Computed values

zinc-blende ZnS in F-43m, no. 216, Si atom occupying a Zn lattice site (Si_Zn), 1 in 16 by HSE06 (remark: doubtful) -> computed widest gap near the Fermi level 1.829 eV; vs measured: undoped ZnS (β, F-43m): band gap 3.6 eV (0 K)
Ga6AlP6As in R3m, no. 160 by HSE06 -> computed widest gap near the Fermi level 1.941 eV, computed gap between filled and empty levels 1.941 eV